First-principles data

Crystal & Space group & Functional & Result \\
\hline
Zr3ZnN & Pm-3m & r²SCAN & unscreened Drude ħω_p 3.56 eV; energy of the lowest plasmon mode 4.81 eV; transparency window width above the plasmon energy 0.00 eV; solar absorptivity of the opaque material 47 %; visible transmittance T$_{vis}$ at a film thickness of 10 nm 20 %; average imaginary part of the interband relative permittivity (800–2500 nm) 25 \\
SrAgF$_6$ & R$\bar{3}$m & r²SCAN & unscreened Drude ħω_p 1.86 eV; smallest eigenvalue of the unscreened plasma frequency tensor 1.53 eV; energy of the lowest plasmon mode 1.23 eV; transparency window width above the plasmon energy 0.78 eV; solar absorptivity of the opaque material 75 %; visible transmittance T$_{vis}$ at a film thickness of 10 nm 77 % \\
Zr6AlSn & P-6m2 & r²SCAN & unscreened Drude ħω_p 2.72 eV; smallest eigenvalue of the unscreened plasma frequency tensor 2.16 eV; energy of the lowest plasmon mode 16.33 eV; solar absorptivity of the opaque material 40 %; visible transmittance T$_{vis}$ at a film thickness of 10 nm 20 %; hyperbolic bandwidth 0.00 eV \\
BaPb3 & R-3m & r²SCAN & unscreened Drude ħω_p 4.06 eV; smallest eigenvalue of the unscreened plasma frequency tensor 2.91 eV; quasi-static Q$_{LSPR}$ (−ε$_1$/ε$_2$) at 633 nm 0.45; solar absorptivity of the opaque material 32 %; visible transmittance T$_{vis}$ at a film thickness of 10 nm 24 %; average imaginary part of the interband relative permittivity (800–2500 nm) 46 \\
SrAgZnGe$_2$ & I$\bar{4}$m2 & r²SCAN & unscreened Drude ħω_p 4.64 eV; smallest eigenvalue of the unscreened plasma frequency tensor 4.32 eV; energy of the lowest plasmon mode 13.41 eV; solar absorptivity of the opaque material 49 %; visible transmittance T$_{vis}$ at a film thickness of 10 nm 31 %; hyperbolic bandwidth 0.00 eV \\
Sc2Rh3Zn & P-3m1 & r²SCAN & unscreened Drude ħω_p 4.58 eV; smallest eigenvalue of the unscreened plasma frequency tensor 4.43 eV; energy of the lowest plasmon mode 12.26 eV; quasi-static Q$_{LSPR}$ (−ε$_1$/ε$_2$) at 633 nm 0.21; solar absorptivity of the opaque material 43 %; visible transmittance T$_{vis}$ at a film thickness of 10 nm 31 % \\
MoAlSi & Fdd2 & r²SCAN & unscreened Drude ħω_p 3.37 eV; smallest eigenvalue of the unscreened plasma frequency tensor 2.95 eV; energy of the lowest plasmon mode 20.31 eV; solar absorptivity of the opaque material 55 %; visible transmittance T$_{vis}$ at a film thickness of 10 nm 24 %; hyperbolic bandwidth 0.00 eV \\
Th$_6$Mg$_{23}$ & Fm$\bar{3}$m & r²SCAN & unscreened Drude ħω_p 2.10 eV; energy of the lowest plasmon mode 11.72 eV; quasi-static Q$_{LSPR}$ (−ε$_1$/ε$_2$) at 633 nm 1.1; solar absorptivity of the opaque material 27 %; visible transmittance T$_{vis}$ at a film thickness of 10 nm 22 %; average imaginary part of the interband relative permittivity (800–2500 nm) 65 \\